MnFeCoNi [F-43m] was studied in r²SCAN, where its F2 uptake by weight in the first reaction step equals 11.1 %.

Within r²SCAN, Fe2MnSi [Fm-3m] is found to have a F2 uptake by weight in the first reaction step of 4.9 %.